Calculated properties

Y10Si3Sb3 (space group P-62m, No. 189)
functional: DFT (r2SCAN)
number of interstitial electrons per formula unit: 0.46

PtZr4 (space group I4/mmm, No. 139)
functional: DFT (r2SCAN)
number of interstitial electrons per formula unit: 0.18

CuTi (space group P4mm, No. 99)
functional: DFT (r2SCAN)
number of interstitial electrons per formula unit: 0.10

La5Sc4Ga4 (space group I4/m)
functional: DFT (r2SCAN)
number of interstitial electrons per formula unit: 0.27

Sc2Y3Sb3 (space group P6_3/mcm, No. 193)
functional: r²SCAN+rVV10
number of interstitial electrons per formula unit: 0.26

Sr5Cu3 (space group I4/mcm)
functional: DFT (r2SCAN)
number of interstitial electrons per formula unit: 0.16

LaY2Ag (space group P4/mmm)
functional: DFT (r2SCAN)
number of interstitial electrons per formula unit: 0.13

Au3CoTi8 (space group P4/mmm, No. 123)
functional: DFT (r2SCAN)
number of interstitial electrons per formula unit: 0.69

TiSc3 (space group P6_3/mmc, No. 194)
functional: DFT (r2SCAN)
number of interstitial electrons per formula unit: 0.06

Y4AgS2 (space group Cmcm)
functional: DFT (r2SCAN)
number of interstitial electrons per formula unit: 0.17

PdIrTi6 (space group I4/mmm, No. 139)
functional: DFT (r2SCAN)
number of interstitial electrons per formula unit: 0.37

Y3CuZn (space group Cmcm)
functional: DFT (r2SCAN)
number of interstitial electrons per formula unit: 0.12

NbMg14Sb (space group Amm2, No. 38)
functional: DFT (r2SCAN)
number of interstitial electrons per formula unit: 0.65

Ag3Mg2Ca3 (space group P6_3/mcm, No. 193)
functional: DFT (r2SCAN)
number of interstitial electrons per formula unit: 0.08

RhTiSc (space group P4/nmm, No. 129)
functional: DFT (r2SCAN)
number of interstitial electrons per formula unit: 0.15

Ga6InMg6 (space group Immm, No. 71)
functional: DFT (r2SCAN)
number of interstitial electrons per formula unit: 0.25

Sr5Zn2Bi (space group I4/mcm)
functional: DFT (r2SCAN)
number of interstitial electrons per formula unit: 0.13

Sr4Pt9Al24 (space group P-1)
functional: DFT (r2SCAN)
number of interstitial electrons per formula unit: 2.33

Rh2NiSc6 (space group Fmmm, No. 69)
functional: DFT (r2SCAN)
number of interstitial electrons per formula unit: 0.37